First-principles data

[r²SCAN] hexagonal Y2ScGa6 [P6/mmm] (remark: doubtful: it includes the strain energy of another functional's geometry): energy of formation = -0.68 eV per atom
[PBEsol] Ga9Al16Pb2P18As9 [Cm], far pair: computed widest gap near the Fermi level = 0.683 eV, computed gap between filled and empty levels = 0.000 eV
[PBEsol] monoclinic ZrFeCo2 [C2/m] (remark: doubtful: it relaxed to a cell whose proportions differ from the given one's by over 8%): density of states within about 0.4 eV of the Fermi level = 1.188 states/eV per atom, spin polarisation near the Fermi level = -21.97 %, largest spin moment on one atom = 1.994 μB
[HSE06] tetragonal InGa2As2Sb(100) surface [I-4m2], 4.2 Å film (remark: doubtful: it includes the strain energy of another functional's geometry): surface energy = 0.44 J/m²
[PBEsol] hexagonal Ti4InSiC2(11-20) surface [P-6m2], 6.1 Å film: surface energy = 2.51 J/m²
[HSE06] hexagonal MnSn(10-11) surface [P6/mmm], 4.2 Å film: largest spin moment on one atom = 4.233 μB
[PBEsol+DMFT] HP2-silicon disulfide [P21/c], chromium on the silicon site (site 2 of 3), 1 in 12: largest lasting moment of a d shell in the paramagnet = 2.117 μB, largest instantaneous moment of a d shell = 2.559 μB
[MS0] rhombohedral Ga3Al4As7 [R3], neutral arsenic on the aluminum site (site 2 of 2), 28-atom cell (remark: doubtful): computed widest gap near the Fermi level = 0.721 eV
[PBEsol] FeNiAs [P31m], neutral H interstitial, 27-atom cell (remark: not the ground state): density of states within about 0.4 eV of the Fermi level = 0.752 states/eV per atom, spin polarisation near the Fermi level = -49.38 %, net spin moment of the cell = 11.13 μB, largest spin moment on one atom = 1.519 μB
[r2SCAN+D3(BJ)-ATM] ordered GaSe0.5S0.5, two-dimensional structure: electron affinity = 3.55 eV
[r²SCAN] triclinic ordered Sn0.6Ge0.1Si0.3 [P1], neutral silicon on the tin site (site 4 of 6), 30-atom cell, from the pure elements: defect formation energy = 0.02 eV
[HSE06] monoclinic ScTe2 [C2/m], tungsten on the scandium site, 1 in 10: density of states within about 0.4 eV of the Fermi level = 0.246 states/eV per atom